Calculated properties

Boltzmann equation in r2SCAN gives Cu2MgGeTe4 [I-42m] (temperature: 300) a mean lattice thermal conductivity at 300 K by the Boltzmann equation in r2SCAN of 6.40 W/(m K), a lattice thermal conductivity in its worst direction at 300 K by the Boltzmann equation in r2SCAN of 5.53 W/(m K), a ratio of the best direction's lattice thermal conductivity to the worst's at 300 K by the Boltzmann equation in r2SCAN of 1.24, a mean width of the phonons, as a share of their frequency, at 300 K by the Boltzmann equation in r2SCAN of 1.36 % and a share of the lattice thermal conductivity that is tunnelling between modes at 300 K by the Boltzmann equation in r2SCAN of 1.32 %.
Boltzmann equation in r2SCAN+rVV10 predicts that MgBe4Se5 [I-4] (temperature: 300) has a mean lattice thermal conductivity at 300 K by the Boltzmann equation in r2SCAN of 28.64 W/(m K), a lattice thermal conductivity in r2SCAN with dispersion forces at 300 K in the worst direction of 28.1 W/(m K), a ratio of the best direction's lattice thermal conductivity to the worst's at 300 K by the Boltzmann equation in r2SCAN of 1.03, a mean width of the phonons, as a share of their frequency, at 300 K by the Boltzmann equation in r2SCAN of 0.48 % and a share of the lattice thermal conductivity that is tunnelling between modes at 300 K by the Boltzmann equation in r2SCAN of 0.47 %.
Boltzmann equation in r2SCAN predicts that spinel MgRh2O4 [Fd-3m] (temperature: 300) has a mean lattice thermal conductivity at 300 K by the Boltzmann equation in r2SCAN of 55.81 W/(m K), a lattice thermal conductivity in its worst direction at 300 K by the Boltzmann equation in r2SCAN of 55.81 W/(m K), a ratio of the best direction's lattice thermal conductivity to the worst's at 300 K by the Boltzmann equation in r2SCAN of 1.00, a mean width of the phonons, as a share of their frequency, at 300 K by the Boltzmann equation in r2SCAN of 0.46 % and a share of the lattice thermal conductivity that is tunnelling between modes at 300 K by the Boltzmann equation in r2SCAN of 0.69 %.
Boltzmann equation in r2SCAN+rVV10 gives diphosphorus trisulfide [P21/c] (temperature: 300) a mean lattice thermal conductivity at 300 K by the Boltzmann equation in r2SCAN of 4.83 W/(m K), a lattice thermal conductivity in its worst direction at 300 K by the Boltzmann equation in r2SCAN of 1.00 W/(m K), a ratio of the lattice thermal conductivity in r2SCAN with dispersion forces at 300 K in the best direction to that in the worst of 9.6, a mean width of the phonons, as a share of their frequency, in r2SCAN with dispersion forces at 300 K of 1.0 % and a share of the lattice thermal conductivity that is tunnelling between modes at 300 K by the Boltzmann equation in r2SCAN of 3.00 %.